formula	symmetry	case	theory	remark	result
amorphous Ga-Zn-O with Ga:Zn = 1:2	-	Zn atom (neighbours O at 1.93, 1.97, 2.07 and 2.07 Å; nearest metal Ga at 2.87 Å; 1.84 Å from the defect) at an O vacancy (charge +1; the missing O was bonded to 2 Ga and 1 Zn; nearest metals Zn at 1.8 Å, Ga at 1.9 Å, Ga at 2.3 Å, Zn at 2.8 Å and Ga at 3.4 Å)	HSE06 on r2SCAN geometries	not checked against measurements; a learned potential made the glass; it may ionize in a larger cell; the isotropic part lacks core polarization; this form is never the stable one in HSE06	isotropic ⁶⁷Zn hyperfine coupling constant 39.5 MHz; zinc-67 principal hyperfine parameter A of smallest magnitude 36.3 MHz; ⁶⁷Zn hyperfine coupling Ayy (intermediate-magnitude principal value) 38.7 MHz; ⁶⁷Zn hyperfine principal value (largest in magnitude) 43.4 MHz
reaction Ta((CH3)3CN)(N(CH3)2)3(NH2)* → Ta((CH3)3CN)(HN(CH3)2)(N(CH3)2)2(NH)* on N-terminated ε-TaN(10-11)	-	-	RPBE//rev-vdW-DF2	-	forward barrier Ea,fwd, referenced to the adsorbed reactant 1.37 eV
gas-phase dissociative ionization e⁻ + TiF2(NMe2) → TiF2⁺ + NMe2 + 2 e⁻	-	-	ωB97M-V//ωB97X-D3(BJ)	not checked against measurements; unsure, as CCSD(T) disagrees	thermochemical reaction threshold ΔE(0 K) 11.43 eV
Si nitride Si-N bond cleavage by HF2⁻ (Si(NH2)3-N(SiH3)2 cluster, aqueous phase)	-	3 additional explicit water molecules, 1 M etchant, associative mechanism	r2SCAN-D4/SMD//B3LYP-D4	this method missed its lab check; the change with temperature is unreliable; probably overstates the barrier, as another protonated group would leave first; ωB97M-V's Si-N barriers are far below those from measured etch rates	log10 of the pseudo-first-order Eyring rate constant per bond in s⁻¹ at 80 °C and 1 mol/L etchant 1.5
Cu	Fm-3m	Al on Cu's site at the 1/2⟨110⟩ edge dislocation, Burgers vector 1/2⟨110⟩, line along ⟨112⟩, glide plane (111), one defect per 8.7 Å of line	DFT (PBEsol)	-	distance between Al and its closest neighboring atom in the bulk 2.54 angstrom; Löwdin atomic charge on Al (bulk) -1.28 e
gas-phase dissociative ionization e⁻ + ZnCpEt → ZnCp⁺ + C2H5 + 2 e⁻	-	-	ωB97M-V//ωB97X-D3(BJ)	not checked against measurements	thermochemical reaction threshold ΔE(0 K) 10.29 eV
SiH3CH3* → SiH2CH3* + H* on Ru/Si-terminated RuSi(110) with the CsCl structure	-	-	rev-vdW-DF2	not checked against measurements	ΔEr (each adsorbed species calculated separately) 0.02 eV
gaseous YCp2(SiH3)	-	-	PBE0-D3(BJ)	-	minimum Y-C distance from the central atom to a ligand 2.606 angstrom; longest yttrium-carbon distance from centre to ligand 2.618 angstrom; distance from the central Y to the ligand Si atom 2.911 angstrom; intrinsic atomic orbital partial charge on the central yttrium 1.20 e; central-atom Y charge from Bader charge analysis 1.90 e
Re single atom + V_S(top) in free-standing 1H-TaS2 monolayer	-	-	r2SCAN+rVV10 on rev-vdW-DF2 geometries	this method missed its lab check; a second code binds it more weakly; noisy, as this method makes the sheet falsely magnetic	E_sheet + E_free atom − E_sheet+atom at the most stable site 5.32 eV; saddle-point energy for passing through, measured from the free-atom limit -2.89 eV
o-ZrO2 (Pca2₁, polar)	-	(111) growth plane, +3% biaxial strain	r2SCAN+rVV10	-	effective coordination number of Zr 6.5; average bond length lav of Zr 2.153 angstrom; effective coordination number of O 3.3; average bond length lav of O 2.154 angstrom
interstitial H near the interface of pseudomorphic Si0.5Ge0.5 on Si(001)	-	1.4 Å into the Si0.5Ge0.5 from interface 1, bonded to 1 Ge + 1 Si at charge +1, bonded to 1 Si at charge -1	DFT (r2SCAN)	one site in one model; one charge is only metastable; the same calculation in HSE06 missed its lab check	ε(0/-1) − E_VBM, Si0.5Ge0.5 -0.16 eV
Mg-doped polar orthorhombic ZrO2 (Pca2₁) with Mg on 6.25% of cation sites and charge-compensating vacancies on 3.12% of O sites	-	(001) epitaxial film, +2% biaxial strain, alloy modeled by one Zr30Mg2O62 SQS	DFT (PBEsol)	not checked against measurements; linear only in small fields	mean static dielectric constant at fixed strain 30.1; out-of-plane static dielectric constant at fixed strain 35.6; static k value along the long a-axis at fixed strain 22.8; static dielectric constant along b at fixed strain 32.0; static dielectric constant along the polar c axis at fixed strain 35.6
otherwise unpassivated Si(001)-(2×1)	-	reaction Cl* + H* → HCl(g) (recombinative desorption) at neighbouring atoms of two dimers in one row (Si-Cl and C-H), 2.36 nm² surface cell	r2SCAN+rVV10	a state with two lone dangling bonds may have a lower, spin-polarized form; other bonds change too; the surface rearranged as it relaxed	zero-point vibrational contribution to the energy of reaction to the separated products -0.15 eV
cristobalite-like germanium diselenide	I-42d	O on the Se site, under the most favourable growth conditions for the dopant, Δμ_O = -2.82 eV and Δμ_Se = -0.42 eV relative to the elemental phases	r2SCAN+rVV10 with HSE06 band edges	the defect may not keep this charge in a larger cell; not checked against measurements	E_form at the VBM (q = +1) 0.99 eV
cobalt	Fm-3m	freestanding 0.69-nm-thick (100)-oriented thin film, 4 atomic layers thick, [011] transport direction, T = 300 K	RPBE on rescaled PBEsol geometries	not checked against measurements; a lower magnetic state may have been missed	ballistic Landauer conductance per width 13.3 G₀/nm; ballistic conductance per unit cross-sectional area 1.46 ×10¹⁵ S/m²; ratio of ballistic conductance per cross-sectional area to that of the bulk 0.914; conductivity ratio σ/σ_bulk assuming equal, constant relaxation times 0.971; relative contribution of the majority spin channel to the total ballistic conductance 38 %
hexafluoroacetylacetone (enol) adsorbed on dried amorphous SiO2, with strained, exposed Si and 1.4 free OH per nm²	-	coverage 0.69 per nm², intact	HSE06-D3//r2SCAN+rVV10	the same calculation in r2SCAN+rVV10 missed its lab check; one small patch, and a learned potential made the glass; the surface is metastable, as it has a lower form; at best metastable, as a reacted form is lower in r2SCAN+rVV10	adsorbate binding energy Eb (more negative = stronger binding) -0.78 eV